Fe12CoGe3 (Pm-3m), neutral Ge-on-Fe antisite (site 1 of 3), 32-atom cell, from the pure elements | DFT (PBEsol) | formation energy: -0.8 eV
trigonal Sr3Al2SnO9 (P-3m1) | OFR2 (remark: doubtful: the average over energy may be far from the value at the Fermi level itself, and can even change the other way) | density of states within about 0.4 eV of the Fermi level: 0.581 states/eV per atom
cubic YScPt2 (Fm-3m), (110)-oriented surface, 4.8 Å thick | DFT (PBEsol) | surface energy: 1.1 J/m²
tetragonal Rb2CdSnTe4 (I-42m), (100)-oriented surface, 13.1 Å thick | r2SCAN meta-GGA | electron affinity: 4.1 eV
BaRh2GeP (I4mm) | DFT-LDA (remark: doubtful: it includes the strain energy of another functional's geometry) | formation energy: -0.9 eV per atom
orthorhombic SrS3 (Aea2), (010)-oriented surface, 16.1 Å thick | optB88-vdW | electron affinity: 3.9 eV
rhombohedral Li5HF4 (R-3m), S on the F site (S_F) (site 1 of 2), 1-in-16 replacement | r²SCAN+D3(BJ) | net spin moment of the cell: 1 μB | largest spin moment on one atom: 0.466 μB
tetragonal UMn4P2 (P42/mnm), (100)-oriented surface, 7.0 Å thick | DFT (PBEsol) (remark: doubtful) | net magnetic moment: 0.4 μB per atom
monoclinic CoPt3Ni2 (C2/m), neutral Co-on-Ni antisite defect (Co_Ni) (site 2 of 3), 36-atom supercell, referenced to the pure elements | BEEF-vdW (remark: doubtful: it includes the strain energy of another functional's geometry) | formation energy: 0.0 eV
tetragonal ScMo2In4 (I4/mmm) | rVV10 | density of states within about 0.4 eV of the Fermi level: 0.614 states/eV per atom
monoclinic Pd3Au8 (C2/m) | HSE06 hybrid DFT | density of states within about 0.4 eV of the Fermi level: 0.220 states/eV per atom
tetragonal Sr2Zn4GeSi3 (P-4m2) | HSE06 hybrid DFT | density of states within about 0.4 eV of the Fermi level: 0.165 states/eV per atom